Crystal	Symmetry	System	Functional	Result
Cs2KRbMg2Cd2Sb4	Fmm2, #42	+2.4% [100] uniaxial strain, lateral dimensions fixed	DFT (r2SCAN)	harmonic mean of the directional hole effective masses 0.418 m₀; energy relative to the unstrained structure 2.981 meV/atom; uniaxial tensile stress (negative in compression) 1.091 GPa
tetragonal dichromium boride	-	+2% equibiaxial strain in (001), other strain components zero	r2SCAN+rVV10	DOS within ~0.2 eV of EF 0.800 states/eV per atom; energy relative to the unstrained structure 16.37 meV/atom; mean in-plane stress (negative in compression) 13.41 GPa